[DD-PBE0 on HSE06 geometries] zinc-blende AsGa (space group F-43m), As-on-Ga antisite defect neighboring a Sn-for-Ga substitution, charge 0, spin 1/2, about Cs symmetry, nucleus: As with 3 Ga at 2.43 to 2.45 Å and 1 As at 2.51 Å, 2.51 Å from the atom with the most spin, mean of 2 alike: ⁷⁵As NQCC = 49.3 MHz, local spin population from Voronoi analysis = 0.089 electrons